Computed values

crystal & case & functional & remark & NQCC C_Q for Ga-71 [MHz] \\
\hline
non-crystalline Ga-Zn oxide of metal composition Ga:Zn = 5:1 & Ga atom (bonded to 5 O; to 4 O without the defect; 3.50 Å from the defect) at an O vacancy holding one H (charge -1; as H on metal; the missing O was bonded to 2 Ga and 1 Zn; nearest metals Ga at 1.4 Å, Ga at 1.8 Å, Zn at 2.8 Å, Ga at 3.2 Å and Ga at 3.3 Å) & HSE06 on r2SCAN geometries & such values missed their lab check; a learned potential made the glass; metals trap two of the electrons & 13.2 \\
amorphous In-Ga-Zn oxide (In:Ga:Zn = 1:4:1) & Ga atom (bonded to 4 O; 3.50 Å from the defect) at an O vacancy holding two H (charge 0; as two H on metals; the missing O was bonded to 2 Ga and 1 Zn; nearest metals Ga at 1.8 Å, Ga at 2.4 Å, Zn at 2.6 Å, Ga at 3.0 Å and Ga at 3.6 Å) & LAK on r2SCAN geometries & such values missed their lab check; a learned potential made the glass; includes a lasting rearrangement of the glass & 9.2 \\